Rh4GeSb3 (space group Pm)
functional: r2SCAN meta-GGA
ωp: 3.19 eV
Fermi velocity vF (rms): 4.27 ×10⁵ m/s
ρ0λ product: 23.7 ×10⁻¹⁶ Ω m²
minimum unscreened plasma frequency: 2.65 eV
Drude plasma energy (maximum over directions): 3.86 eV
resistivity scaling figure of merit ρλ for the best axis: 18.2 ×10⁻¹⁶ Ω m²

La2YCu2 (space group P4/mbm)
functional: r2SCAN meta-GGA
ωp: 2.92 eV
Fermi velocity vF (rms): 2.98 ×10⁵ m/s
ρ0λ product: 18.3 ×10⁻¹⁶ Ω m²
minimum unscreened plasma frequency: 2.89 eV
Drude plasma energy (maximum over directions): 2.94 eV
resistivity scaling figure of merit ρλ for the best axis: 17.7 ×10⁻¹⁶ Ω m²

SrCu₂AlS₄ (space group I4̄2m)
functional: r2SCAN meta-GGA
ωp: 1.55 eV
Fermi velocity vF (rms): 2.28 ×10⁵ m/s
ρ0λ product: 49.7 ×10⁻¹⁶ Ω m²
minimum unscreened plasma frequency: 0.57 eV
Drude plasma energy (maximum over directions): 1.85 eV
resistivity scaling figure of merit ρλ for the best axis: 34.8 ×10⁻¹⁶ Ω m²

Nb₆Ir₇Al₁₆ (space group Fm3̄m)
functional: r2SCAN meta-GGA
ωp: 2.97 eV
Fermi velocity vF (rms): 3.50 ×10⁵ m/s
ρ0λ product: 21.3 ×10⁻¹⁶ Ω m²

Ag₁₂Te₆Se (space group R3̄)
functional: r2SCAN meta-GGA
ωp: 1.95 eV
Fermi velocity vF (rms): 2.74 ×10⁵ m/s
ρ0λ product: 38.1 ×10⁻¹⁶ Ω m²
minimum unscreened plasma frequency: 1.52 eV
Drude plasma energy (maximum over directions): 2.13 eV
resistivity scaling figure of merit ρλ for the best axis: 32.8 ×10⁻¹⁶ Ω m²

Zr₂Al₃ (space group P4/m)
functional: r2SCAN meta-GGA
ωp: 3.39 eV
Fermi velocity vF (rms): 4.04 ×10⁵ m/s
ρ0λ product: 18.2 ×10⁻¹⁶ Ω m²
minimum unscreened plasma frequency: 3.13 eV
Drude plasma energy (maximum over directions): 3.52 eV
resistivity scaling figure of merit ρλ for the best axis: 17.8 ×10⁻¹⁶ Ω m²

Pd₂Pt₅Al (space group I4/mmm)
functional: r2SCAN meta-GGA
ωp: 4.44 eV
Fermi velocity vF (rms): 3.49 ×10⁵ m/s
ρ0λ product: 10.5 ×10⁻¹⁶ Ω m²
minimum unscreened plasma frequency: 2.48 eV
Drude plasma energy (maximum over directions): 5.14 eV
resistivity scaling figure of merit ρλ for the best axis: 8.11 ×10⁻¹⁶ Ω m²

Hf₂ZrFe₂Pd₂As₄ (space group Pm)
functional: r2SCAN meta-GGA
ωp: 1.29 eV
Fermi velocity vF (rms): 2.67 ×10⁵ m/s
ρ0λ product: 83.7 ×10⁻¹⁶ Ω m²
minimum unscreened plasma frequency: 0.88 eV
Drude plasma energy (maximum over directions): 1.53 eV
resistivity scaling figure of merit ρλ for the best axis: 61.1 ×10⁻¹⁶ Ω m²